Calculated properties

With hybrid DFT (HSE06), we obtain for Li in an interstitial position (Li_i) in monoclinic arsenic triselenide in No. 14 (remark: the carriers may be the host's own; a lower state may be missing; a further charge may be stable; this method missed its lab check) an only stable charge of 1 e.

Calculations on Pt in an interstitial position (Pt_i) in t-tellurium with r²SCAN+rVV10 with HSE06 band edges (remark: a lower state may be missing; a further charge may be stable; this method missed its lab check) yield an only stable charge of 0.00 e.

With r²SCAN with HSE06 band edges, we obtain for substitutional Be on the Zn site (Be_Zn) in zinc-blende ZnSe an only stable charge of 0.00 e.

Calculations on substitutional Y on the Al site (Y_Al) in InAl3P4 in No. 215 (atomically ordered alloy) with hybrid DFT (HSE06) yield an only stable charge of 0.00 e.